DFT (r2SCAN) predicts that the (001) surface of Sr7Ca3 (space group P-1) (10.2 Å film) has a mean distance to the nearest neighbour of 4.123 Å, a distance between the film's outermost nuclei of 8.554 Å and a shortest distance between two atoms of 4.055 Å.